Relaxed structures from a DFT study of Mn on Ga's site at the Ga core of the Frank partial of vacancy type in GaAs (F-43m)

They can include metastable forms and reference structures, such as a clean host or a free molecule. Learned potentials proposed many of the starting structures, and made any amorphous part.

The defect in the dipole's cell (As308Ga307Mn, charge -1, net moment 5 μB), relaxed in r2SCAN:
616
Lattice="21.3215 -21.2769 -1.8854 20.0624 21.2769 1.9412 0 0 16.0337" pbc="T T T"
Ga 26.282 -11.044 0.029
As 26.282 -8.589 0.034
Ga 28.529 -7.623 0.009
As 33.074 -7.459 0.024
Ga 7.861 -6.637 0.043
As 28.478 -5.218 0.035
Ga 24.007 -4.542 0.042
As 7.913 -4.168 0.032
Ga 30.541 -3.937 0.01
As 35.279 -3.741 0.032
Ga 10.276 -3.613 -0.032
Ga 3.346 -2.957 0.029
As 24.112 -2.109 0.04
Ga 29.586 -1.719 0.01
Ga 26.383 -1.231 0.024
As 3.492 -0.471 0.042
As 37.697 -0.362 0.048
As 19.102 -18.345 0.09
Ga 21.486 -17.582 0.093
As 21.578 -15.118 0.072
Ga 23.934 -14.34 0.06
Ga 16.943 -14.097 0.077
As 23.963 -11.877 0.05
As 16.998 -11.632 0.071
Ga 19.344 -10.946 0.065
Ga 12.427 -10.397 0.078
As 19.376 -8.496 0.063
As 12.443 -7.942 0.09
Ga 21.699 -7.753 0.053
Ga 14.812 -7.386 0.059
Ga 35.28 -6.236 0.063
As 21.706 -5.308 0.053
As 14.846 -4.955 0.061
Ga 17.192 -4.326 0.066
Ga 37.609 -2.873 0.072
As 17.249 -1.908 0.088
Ga 19.565 -1.173 0.067
Ga 12.704 -0.592 0.094
Ga 14.958 2.117 0.216
As 12.602 1.739 0.87
Ga 9.473 7.57 1.787
As 7.358 6.184 1.938
As 14.093 7.652 1.924
As 9.535 10.025 1.874
As 16.305 11.023 1.948
Ga 11.69 11.339 1.913
Ga 27.456 -14.29 2.035
As 27.472 -11.79 2.04
Ga 29.687 -10.624 2.012
As 29.761 -8.164 2.029
Ga 25.146 -7.768 2.041
Ga 31.899 -6.786 2.029
As 25.139 -5.317 2.048
Ga 27.397 -4.387 2.037
As 31.889 -4.28 2.027
As 4.502 -3.834 2.032
Ga 6.89 -3.164 2.033
Ga 34.092 -2.969 2.027
As 27.737 -1.96 2.032
Ga 23.001 -1.251 2.047
As 7.17 -0.65 2.023
As 34.078 -0.311 2.027
Ga 4.808 0.318 2.021
Ga 38.94 0.448 2.041
Ga 31.89 0.984 2.024
As 22.995 1.177 2.044
Ga 25.306 1.949 2.032
As 4.965 2.819 2.01
As 32.158 3.477 2.019
Ga 7.372 3.609 2.017
Ga 34.54 4.044 2.028
As 25.305 4.357 2.023
As 18.54 4.522 2.043
Ga 27.65 4.925 2.019
Ga 20.828 5.302 2.025
As 34.647 6.53 2.016
As 27.725 7.36 2.005
As 20.846 7.741 1.992
Ga 30.101 7.871 2.011
Ga 23.16 8.479 1.996
Ga 16.338 8.584 1.962
As 30.121 10.328 2.001
As 23.186 10.923 1.982
Ga 25.525 11.605 1.989
Ga 18.609 11.868 1.964
As 25.56 14.053 1.978
As 18.631 14.323 1.953
Ga 20.969 15.105 1.966
As 21.039 17.564 1.957
As 22.676 -18.408 2.102
Ga 17.933 -17.493 2.093
As 25.115 -15.148 2.067
As 18.058 -15.012 2.081
Ga 20.418 -14.278 2.077
As 20.475 -11.814 2.068
As 13.543 -11.329 2.072
Ga 22.811 -11.046 2.057
Ga 15.896 -10.713 2.074
As 22.836 -8.588 2.055
As 15.919 -8.262 2.075
As 8.956 -7.562 2.055
Ga 18.267 -7.62 2.068
Ga 11.305 -6.958 2.064
As 18.293 -5.184 2.071
As 11.322 -4.475 2.069
Ga 20.607 -4.453 2.06
Ga 13.731 -4.111 2.066
As 20.692 -2.017 2.061
As 13.708 -1.717 2.074
Ga 16.086 -1.075 2.08
As 16.26 1.316 2.092
Ga 18.527 2.093 2.061
Ga 13.996 5.26 2.127
As 11.571 4.744 2.536
As 12.747 1.499 3.385
As 10.849 6.881 3.663
Ga 12.898 8.277 3.906
As 12.893 10.706 3.924
As 15.149 14.235 3.945
As 19.964 20.874 3.949
Ga 26.273 -11.04 4.045
As 26.281 -8.581 4.047
As 12.444 -7.931 4.045
Ga 28.515 -7.585 4.025
As 33.074 -7.471 4.039
As 28.499 -5.187 4.038
Ga 30.562 -3.889 4.031
Ga 3.353 -2.96 4.03
Ga 29.555 -1.703 4.012
Ga 26.378 -1.241 4.041
As 3.498 -0.476 4.001
Ga 1.156 0.394 3.995
As 30.541 0.498 4.034
Ga 35.352 0.509 4.026
As 26.403 1.143 4.046
Ga 21.866 2.017 4.048
Ga 15.044 2.111 4.027
As 8.553 2.615 4.045
As 35.614 3.047 4.031
Ga 3.744 3.651 3.996
As 28.738 4.114 4.043
As 21.918 4.451 4.036
Ga 31.127 4.476 4.036
Ga 24.225 5.19 4.042
Ga 17.434 5.345 4.045
As 31.208 6.938 4.018
Ga 33.571 7.487 4.022
As 24.272 7.621 4.001
As 17.44 7.777 3.986
Ga 26.612 8.275 3.988
Ga 19.735 8.585 3.998
As 26.64 10.71 3.987
As 19.748 11.033 3.974
Ga 29.013 11.254 4.001
Ga 15.134 11.766 3.957
Ga 22.073 11.797 3.983
As 22.117 14.253 3.972
Ga 24.469 14.97 3.983
Ga 17.462 15.127 3.959
As 17.511 17.596 3.952
Ga 19.87 18.395 3.962
As 19.102 -18.346 4.102
Ga 21.488 -17.586 4.107
As 21.577 -15.121 4.085
Ga 23.932 -14.343 4.075
Ga 16.94 -14.107 4.082
As 23.958 -11.878 4.063
As 16.997 -11.64 4.075
Ga 19.343 -10.95 4.072
Ga 12.432 -10.385 4.06
As 19.376 -8.5 4.07
Ga 21.699 -7.756 4.06
Ga 14.809 -7.367 4.084
Ga 7.855 -6.632 4.059
Ga 35.28 -6.269 4.056
As 21.705 -5.311 4.063
As 14.835 -4.93 4.093
Ga 24.006 -4.545 4.053
Ga 17.186 -4.323 4.076
As 7.899 -4.16 4.062
As 35.279 -3.743 4.057
Ga 37.636 -2.857 4.061
As 24.106 -2.112 4.055
As 17.248 -1.905 4.066
Ga 19.562 -1.167 4.055
Ga 12.708 -0.785 4.134
As 37.706 -0.357 4.052
Ga 8.244 0.114 4.147
As 19.566 1.263 4.091
As 15.172 4.503 4.088
Ga 10.266 -3.638 4.176
Ga 11.028 3.092 4.251
As 10.351 -1.219 4.816
Ga 28.619 1.821 4.799
Ga 9.557 7.329 5.787
As 9.598 9.876 5.831
As 7.346 6.147 5.901
As 13.995 7.519 5.94
Ga 11.688 11.312 5.924
Ga 27.491 -14.31 6.048
As 27.487 -11.804 6.036
Ga 29.717 -10.667 5.957
As 29.773 -8.191 6.003
Ga 31.896 -6.784 6.038
Ga 27.413 -4.379 6.046
As 31.887 -4.272 6.045
As 4.471 -3.849 6.042
As 27.751 -1.952 6.045
As 34.13 -0.34 6.049
Ga 4.662 0.339 6.03
Ga 31.937 0.864 6.039
Ga 25.229 1.908 6.04
As 4.949 2.821 5.999
As 32.153 3.41 6.03
Ga 7.373 3.601 6.018
Ga 34.526 4.02 6.034
As 25.345 4.338 6.028
Ga 27.675 5.058 6.025
Ga 20.812 5.291 6.042
As 34.645 6.512 6.026
As 27.71 7.457 6.012
As 20.859 7.732 5.998
Ga 30.105 7.884 6.015
Ga 16.252 8.51 5.982
Ga 23.17 8.48 6.003
As 30.129 10.339 6.007
As 23.188 10.922 5.989
As 16.286 10.969 5.964
Ga 25.531 11.586 5.996
Ga 18.592 11.84 5.976
As 25.56 14.039 5.99
As 18.627 14.302 5.964
Ga 20.967 15.094 5.973
As 21.046 17.557 5.965
As 22.688 -18.407 6.115
Ga 17.931 -17.492 6.103
As 25.133 -15.149 6.075
As 18.056 -15.01 6.09
Ga 20.415 -14.277 6.086
As 20.474 -11.812 6.077
As 13.532 -11.309 6.076
Ga 22.808 -11.042 6.067
Ga 15.894 -10.727 6.078
As 22.837 -8.584 6.064
As 15.92 -8.282 6.076
Ga 25.147 -7.761 6.051
As 8.97 -7.569 6.06
Ga 18.264 -7.626 6.074
Ga 11.354 -7.087 6.077
As 25.151 -5.311 6.054
As 18.285 -5.191 6.076
As 11.408 -4.659 6.084
Ga 20.597 -4.459 6.065
Ga 13.743 -4.008 6.1
Ga 6.835 -3.165 6.064
Ga 34.074 -2.959 6.055
As 20.662 -2.025 6.067
As 13.856 -1.565 6.142
Ga 22.975 -1.26 6.055
Ga 16.207 -1.033 6.087
As 6.922 -0.635 6.084
Ga 38.951 0.447 6.059
As 22.948 1.167 6.051
As 16.06 1.369 6.133
Ga 18.393 2.107 6.079
As 18.511 4.533 6.069
Ga 13.9 5.073 6.075
As 12.109 3.429 6.386
As 10.382 -1.183 7.342
Ga 28.619 1.823 7.274
As 10.703 6.861 7.843
Ga 12.832 8.2 7.936
As 12.874 10.659 7.935
Ga 26.286 -11.041 8.045
As 26.29 -8.583 8.049
Ga 28.54 -7.618 8.025
As 28.512 -5.21 8.038
As 7.914 -4.168 8.049
Ga 10.277 -3.613 7.985
Ga 3.352 -2.957 8.046
Ga 26.375 -1.235 8.043
Ga 8.331 0.211 7.963
Ga 1.154 0.396 8.036
As 30.54 0.499 8.042
As 26.403 1.148 8.033
As 8.584 2.823 8.045
As 35.614 3.045 8.039
Ga 3.764 3.652 8.005
As 28.737 4.121 8.012
As 21.925 4.449 8.041
Ga 31.127 4.477 8.02
Ga 24.23 5.189 8.016
As 31.208 6.94 8.018
Ga 33.567 7.501 8.022
As 24.27 7.62 8.013
As 17.451 7.772 7.982
Ga 26.61 8.272 8.033
Ga 19.743 8.58 7.992
As 26.637 10.707 8.012
As 19.751 11.027 7.981
Ga 29.008 11.252 8.009
Ga 15.113 11.752 7.957
Ga 22.074 11.791 7.991
As 15.142 14.235 7.952
As 22.111 14.245 7.981
Ga 24.458 14.958 7.988
Ga 17.462 15.124 7.964
As 17.504 17.597 7.956
Ga 19.875 18.399 7.965
As 19.99 20.878 7.956
As 19.102 -18.344 8.109
Ga 21.486 -17.582 8.11
As 21.579 -15.117 8.089
Ga 23.936 -14.338 8.076
Ga 16.943 -14.097 8.093
As 23.966 -11.875 8.066
As 16.998 -11.632 8.086
Ga 19.344 -10.946 8.081
Ga 12.426 -10.397 8.094
As 19.375 -8.497 8.078
As 12.442 -7.943 8.106
Ga 21.697 -7.753 8.068
As 33.068 -7.458 8.052
Ga 14.811 -7.386 8.075
Ga 7.862 -6.637 8.06
Ga 35.278 -6.267 8.07
As 21.702 -5.308 8.067
As 14.844 -4.955 8.078
Ga 24.002 -4.543 8.053
Ga 17.19 -4.326 8.084
Ga 30.563 -3.892 8.06
As 35.279 -3.742 8.059
Ga 37.637 -2.858 8.074
As 24.105 -2.109 8.054
As 17.248 -1.908 8.106
Ga 29.556 -1.704 8.057
Ga 19.563 -1.173 8.085
Ga 12.704 -0.593 8.111
As 3.493 -0.471 8.059
As 37.707 -0.358 8.068
Ga 35.353 0.507 8.071
As 19.572 1.258 8.054
Ga 21.87 2.014 8.057
As 15.115 4.518 8.118
Ga 17.391 5.344 8.08
Ga 14.959 2.115 8.233
Ga 10.73 4.357 8.159
As 12.603 1.738 8.887
Ga 9.472 7.569 9.804
As 14.094 7.65 9.94
As 9.532 10.026 9.893
Ga 11.687 11.334 9.93
Ga 29.686 -10.624 10.033
As 29.761 -8.164 10.048
Ga 27.397 -4.387 10.032
As 27.737 -1.959 10.044
As 7.17 -0.651 10.04
Ga 4.808 0.318 10.038
Ga 25.306 1.949 10.049
As 4.965 2.819 10.027
As 32.158 3.477 10.04
Ga 7.372 3.609 10.034
Ga 34.54 4.044 10.036
As 25.304 4.357 10.039
Ga 27.65 4.925 10.037
Ga 20.829 5.302 10.043
As 7.357 6.184 9.955
As 34.647 6.53 10.026
As 27.724 7.36 10.021
As 20.847 7.74 10.011
Ga 30.101 7.871 10.021
Ga 23.161 8.479 10.014
Ga 16.34 8.578 9.978
As 30.121 10.328 10.014
As 23.187 10.922 10
As 16.31 11.016 9.965
Ga 25.526 11.605 10.006
Ga 18.613 11.863 9.98
As 25.561 14.053 9.995
As 18.637 14.318 9.972
Ga 20.974 15.103 9.982
As 21.048 17.563 9.974
As 22.674 -18.409 10.12
Ga 17.939 -17.479 10.11
As 25.114 -15.148 10.084
As 18.064 -15.001 10.097
Ga 20.422 -14.273 10.094
Ga 27.456 -14.29 10.052
As 20.478 -11.81 10.084
As 27.471 -11.789 10.056
As 13.544 -11.327 10.087
Ga 22.813 -11.043 10.073
Ga 15.897 -10.711 10.09
As 22.837 -8.586 10.069
As 15.92 -8.26 10.091
Ga 25.147 -7.767 10.054
As 8.956 -7.563 10.072
Ga 18.268 -7.619 10.084
Ga 11.305 -6.958 10.081
Ga 31.899 -6.785 10.067
As 25.14 -5.316 10.052
As 18.293 -5.183 10.087
As 11.322 -4.475 10.087
Ga 20.607 -4.452 10.076
As 31.889 -4.28 10.069
Ga 13.731 -4.112 10.084
As 4.502 -3.834 10.05
Ga 6.89 -3.164 10.051
Ga 34.092 -2.968 10.086
As 20.692 -2.016 10.078
As 13.708 -1.717 10.092
Ga 23.001 -1.251 10.065
Ga 16.086 -1.075 10.098
As 34.078 -0.31 10.07
Ga 38.94 0.448 10.078
Ga 31.89 0.984 10.052
As 22.995 1.177 10.061
As 16.26 1.315 10.11
Ga 18.528 2.092 10.08
As 18.541 4.521 10.061
Ga 13.996 5.258 10.144
As 11.571 4.744 10.552
As 12.747 1.499 11.403
As 10.849 6.881 11.679
Ga 12.897 8.277 11.921
As 12.892 10.706 11.94
Ga 28.505 -7.59 12.041
As 28.464 -5.195 12.041
Ga 3.346 -2.96 12.046
As 3.497 -0.476 12.017
Ga 1.155 0.393 12.014
Ga 15.044 2.111 12.045
As 35.623 3.08 12.041
Ga 3.742 3.651 12.013
Ga 31.124 4.496 12.049
As 31.208 6.952 12.03
Ga 33.574 7.49 12.036
As 24.273 7.621 12.019
As 17.44 7.777 12.005
Ga 26.613 8.275 12.005
Ga 19.736 8.586 12.015
As 26.641 10.71 12.004
As 19.748 11.033 11.993
Ga 29.014 11.254 12.017
Ga 15.134 11.766 11.965
Ga 22.073 11.797 12.001
As 15.148 14.235 11.96
As 22.118 14.253 11.991
Ga 24.47 14.969 12
Ga 17.461 15.128 11.971
As 17.51 17.597 11.963
Ga 19.87 18.396 11.971
As 19.964 20.875 11.966
As 19.1 -18.346 12.119
Ga 21.484 -17.587 12.123
As 21.576 -15.121 12.102
Ga 23.931 -14.344 12.091
Ga 16.943 -14.098 12.099
As 23.956 -11.879 12.08
As 17 -11.633 12.092
Ga 26.27 -11.044 12.061
Ga 19.346 -10.946 12.089
Ga 12.434 -10.385 12.077
As 26.273 -8.586 12.061
As 19.378 -8.496 12.086
As 12.445 -7.931 12.062
Ga 21.702 -7.753 12.076
As 33.079 -7.472 12.067
Ga 14.811 -7.366 12.101
Ga 7.854 -6.633 12.076
Ga 35.28 -6.237 12.063
As 21.71 -5.309 12.077
As 14.837 -4.929 12.111
Ga 24.011 -4.544 12.064
Ga 17.188 -4.323 12.093
As 7.898 -4.16 12.08
Ga 30.538 -3.934 12.081
As 35.276 -3.74 12.086
Ga 37.606 -2.872 12.064
As 24.114 -2.111 12.069
As 17.249 -1.905 12.084
Ga 29.584 -1.717 12.059
Ga 19.564 -1.167 12.074
Ga 26.386 -1.236 12.06
As 37.695 -0.36 12.071
As 30.555 0.497 12.067
Ga 35.354 0.557 12.07
As 26.407 1.146 12.062
As 19.567 1.263 12.109
Ga 21.868 2.016 12.067
As 8.553 2.615 12.062
As 28.739 4.114 12.059
As 15.172 4.503 12.105
As 21.918 4.451 12.054
Ga 24.226 5.19 12.06
Ga 17.434 5.345 12.063
Ga 10.266 -3.638 12.193
Ga 12.708 -0.785 12.151
Ga 8.244 0.114 12.164
Ga 11.028 3.092 12.267
As 10.351 -1.219 12.832
Ga 28.626 1.819 12.815
Ga 9.557 7.331 13.804
As 9.599 9.875 13.849
As 7.346 6.147 13.918
Ga 11.69 11.318 13.941
Ga 29.71 -10.676 13.974
As 29.754 -8.208 14.02
Ga 4.661 0.338 14.047
As 4.948 2.821 14.016
As 32.148 3.457 14.047
Ga 7.372 3.601 14.034
As 25.346 4.339 14.046
Ga 27.676 5.057 14.042
As 34.649 6.525 14.043
As 13.994 7.522 13.956
As 27.711 7.457 14.029
As 20.859 7.733 14.016
Ga 30.105 7.889 14.032
Ga 16.25 8.516 13.998
Ga 23.17 8.48 14.02
As 30.13 10.342 14.024
As 23.188 10.922 14.007
As 16.281 10.977 13.98
Ga 25.531 11.586 14.014
Ga 18.588 11.845 13.992
As 25.559 14.04 14.008
As 18.621 14.307 13.982
Ga 20.962 15.096 13.989
As 21.037 17.559 13.981
As 22.685 -18.408 14.131
Ga 17.937 -17.478 14.119
As 25.131 -15.151 14.092
As 18.06 -15 14.106
Ga 20.418 -14.272 14.103
Ga 27.488 -14.313 14.065
As 20.475 -11.809 14.094
As 27.482 -11.81 14.053
As 13.534 -11.306 14.095
Ga 22.809 -11.041 14.084
Ga 15.896 -10.724 14.096
As 22.836 -8.584 14.081
As 15.922 -8.28 14.093
Ga 25.145 -7.763 14.068
As 8.97 -7.569 14.078
Ga 18.266 -7.624 14.092
Ga 11.355 -7.087 14.094
Ga 31.857 -6.801 14.055
As 25.143 -5.313 14.071
As 18.29 -5.19 14.094
As 11.408 -4.66 14.101
Ga 20.604 -4.459 14.082
Ga 27.404 -4.385 14.063
As 31.868 -4.345 14.061
Ga 13.744 -4.008 14.117
As 4.466 -3.849 14.059
Ga 6.832 -3.165 14.081
Mn 33.981 -2.854 14.075
As 20.667 -2.025 14.084
As 27.75 -1.957 14.062
Ga 22.982 -1.262 14.072
Ga 16.207 -1.032 14.104
As 6.921 -0.635 14.101
As 34.134 -0.248 14.065
Ga 38.945 0.442 14.076
Ga 31.971 0.928 14.056
As 22.951 1.166 14.068
Ga 25.233 1.908 14.057
Ga 18.393 2.108 14.097
Ga 34.53 4.036 14.051
As 18.511 4.534 14.087
Ga 13.9 5.075 14.091
Ga 20.812 5.291 14.059
As 13.857 -1.565 14.159
As 16.06 1.369 14.151
As 12.109 3.431 14.402
Ga 28.627 1.821 15.291
As 10.381 -1.183 15.359
As 10.704 6.861 15.86
Ga 8.331 0.211 15.98
As 30.554 0.497 16.043
Ga 3.762 3.65 16.022
As 28.739 4.12 16.03
Ga 31.124 4.497 16.04
Ga 24.23 5.189 16.032
As 31.208 6.953 16.039
Ga 33.57 7.504 16.041
As 24.271 7.62 16.03
As 17.448 7.777 15.998
Ga 12.831 8.203 15.953
Ga 26.61 8.272 16.05
Ga 19.741 8.584 16.009
As 12.875 10.661 15.952
As 26.637 10.707 16.029
As 19.747 11.031 15.998
Ga 29.008 11.252 16.027
Ga 15.108 11.767 15.974
Ga 22.07 11.793 16.007
As 15.132 14.248 15.968
As 22.107 14.247 15.997
Ga 24.455 14.959 16.004
Ga 17.449 15.134 15.981
As 17.488 17.605 15.973
Ga 19.858 18.397 15.982
As 19.987 20.877 15.973
Ga 1.152 0.394 16.051
Ga 35.355 0.554 16.061
As 26.408 1.151 16.051
As 19.573 1.257 16.07
Ga 21.871 2.014 16.073
As 8.584 2.823 16.062
As 35.623 3.077 16.064
As 21.926 4.448 16.057
As 15.114 4.519 16.134
Ga 17.39 5.348 16.096
Ga 10.73 4.357 16.176
